Computed values

| compound | space group | case | functional | remark | result |
|---|---|---|---|---|---|
| InAlO3 (11-20) surface | R3c | 10.3 Å film | SevenNet-l3i5 (machine-learned potential) | - | E_surf 1.19 J m-2 |
| CdZn2S2Se | Imm2 | (100) surface, 6.0 Å film | SevenNet-0 (machine-learned potential) | - | E_surf 0.37 J m-2 |
| Mg2AgZn (110) surface | Fm-3m | 14.1 Å film | DFT (PBE) | - | workfunction 3.98 eV |
| Zr4CuHg | P4/mmm | - | DFT (PBE) | - | formation energy from the elements -0.15 eV atom⁻¹ |
| ordered W0.5Mo0.5N | P-6m2 | - | DFT (PBEsol) | - | volume 10.0 Å3/atom |
| Mg4Ge4SN7 | P1 | far pair | PET-OMAD-S (machine-learned potential) | - | E(pair) − E(isolated defects) 0.923 eV |
| Ba2SrTi3O9 | P4mm | neutral Ti vacancy (site 1 of 3), 30-atom cell | PW91 | doubtful: the moment doesn't fit the electron count, so bands are partly filled on this k-mesh | total spin magnetic moment of the cell 3.86 μB; max. atomic spin moment ms 0.544 μB |
| CoNi3Si8 | Cmmm | Fe_Ni (site 1 of 2), 1 in 6 | DFT (PBEsol) | - | lattice parameter a 7.556 Å; unit cell dimension b 10.68 Å; lattice parameter c 3.782 Å; ⟨dNN⟩ (dopant site, 8-fold coordination) 2.285 Å; relative change in volume per atom -0.522 % |